DFT results

r2SCAN+SOC gives a vanadium atom occupying a Nb lattice site in Nb4O5 (P42/nmc, #137) (1 in every 16 substituted) an electronic DOS in a window of about ±0.4 eV centered on the Fermi energy of 0.313 states/eV per atom.

r2SCAN meta-GGA gives Hg2Mg3Se3Te2 (Cm, #8) a median optical excitation energy of 4.918 eV.

GGA-PBEsol gives the (100) surface of HgTl4S2 (P-1) (7.8 Å film) an ionisation energy of 4.11 eV.

HSE06 hybrid DFT predicts that V_S^0 (site 3 of 8) in Cd3Hg4ZnS8 (Pm, #6) (32-atom cell, μ_i = μ_i(pure element)) (remark: doubtful: it includes the strain energy of another functional's geometry) has an E_f of 1.81 eV.

SG4 predicts that V_N^0 in Hf4BN3 (Pm-3m, #221) (32 atoms per supercell) has an electronic DOS in a window of about ±0.4 eV centered on the Fermi energy of 0.269 states/eV per atom.

GGA-PBEsol gives the SiN2 (0 0 1) surface (Pa-3, #205) (8.9 Å thick layer) a surface energy of 2.53 J/m^2.

OFR2 gives Zr substituting for Hf in Sc3HfPd4 (R-3m) (1 in 4) an electronic DOS in a window of about ±0.4 eV centered on the Fermi energy of 0.756 states/eV per atom.

HSE06 hybrid DFT predicts that Cu_Cd in CdZn3Se4 (Cm, #8) (1 in every 4 substituted) has a calculated energy of the lowest unoccupied state relative to the highest occupied state of 0.000 eV.

rev-vdW-DF2 predicts that V_Pd^0 (site 2 of 2) in Pd6InSb (P4/mmm, #123) (32 atoms per supercell) has an electronic DOS in a window of about ±0.4 eV centered on the Fermi energy of 0.450 states/eV per atom.

HSE06 hybrid DFT gives the CaHfIr (1 0 0) surface (P4/nmm, #129) (11.2 Å thick layer) an electron work function of 3.22 eV.

PBEsol0 predicts that Zn4SeSTe2 (I-4, #82) has a calculated bandgap energy of 2.97 eV.

vdW-DF2 predicts that W_Pt^0 in WCoPt (Imm2, #44) (27 atoms per supercell) has an electronic DOS in a window of about ±0.4 eV centered on the Fermi energy of 0.880 states/eV per atom.